DFT results

1. AsNS2F6 (C2/m), under 0.5 GPa pressure: HSE06+D3(BJ) (remark: without LO-TO splitting) highest-frequency Γ mode without LO–TO splitting 1576 1/cm
2. K2MnI5Br (I4mm), lattice parameters set to Rb2MnI5Br values: PET-OMat-S (machine-learned potential) (remark: without LO-TO splitting) highest-frequency Γ mode without LO–TO splitting 231 1/cm